Task: estimate the r²SCAN result for arsenic substituting for oxygen in monoclinic HfO2 (O_3c site, defect charge +1, As relaxed to an interstitial-like position next to the vacated site).
Answer: on-site spring constant k_min of arsenic in the most compliant direction 9.3 eV/Å², on-site force constant of As along the intermediate principal axis 12.6 eV/Å² and largest eigenvalue of the on-site force-constant matrix of As 25.7 eV/Å²

Q: What does r²SCAN+rVV10 give for the reaction O-Zr(NEtMe)3* + H2 → O-ZrH(NEtMe)2* + HNEtMe (co-reactant's ligand exchange; following O-H* + Zr(NEtMe)4 → O-Zr(NEtMe)3* + HNEtMe; the grafted Zr is bonded to one O and one OH of the surface) on α-cristobalite SiO2(101) with 4.9 single silanols per nm² (1.63 nm² cell)?
A: The calculated thin-slab E_g including surface states prior to reaction is 3.58 eV, the calculated transition-state bandgap of the thin slab with surface states included is 3.72 eV and the calculated thin-slab E_g including surface states after reaction and desorption of any gaseous byproduct is 4.01 eV.